A 2D sheet of magnesia was studied in MS2, where its ionization potential (IP) equals 5.0 eV.

A 2D sheet of indium monotelluride was studied in PBEsol, where its ionization potential (IP) equals 5.0 eV.

A 2D sheet of BiSbSe3 was studied in HSE06@PBE, where its ionization potential (IP) equals 5.8 eV.

Within r2SCAN, a 2D sheet of Y2Se2Te (remark: doubtful) is found to have an ionization potential (IP) of 6.3 eV.

Within BLYP, a 2D sheet of PtZr2Se6 (lattice fixed to that of HfZr2Se6) is found to have an ionization potential (IP) of 5.3 eV.

Within HSE03, a 2D sheet of Sc2Bi2SeTe5 (remark: doubtful) is found to have an ionization potential (IP) of 4.9 eV.

A sheet of TiPt2S2Se4 (-1% uniaxial strain along a shortest lattice vector) was studied in r2SCAN (remark: doubtful), where its ionization potential (IP) equals 5.7 eV.

Within LDA, a 2D sheet of indium(I) bromide is found to have an ionization potential (IP) of 5.1 eV.

A 2D sheet of HfSSe was studied in HSE06@PBE, where its ionization potential (IP) equals 6.3 eV.

Within r²SCAN+SOC, a sheet of WSSe (-2% biaxial strain in its plane) (remark: doubtful) is found to have an ionization potential (IP) of 5.0 eV.

A 2D sheet of Ge2SSe (+1% in-plane biaxial strain) was studied in PBEsol, where its ionization potential (IP) equals 4.5 eV.

A 2D sheet of PbSn3S2Se2 (-0.75% in-plane biaxial strain) was studied in optB88-vdW (remark: doubtful), where its ionization potential (IP) equals 4.5 eV.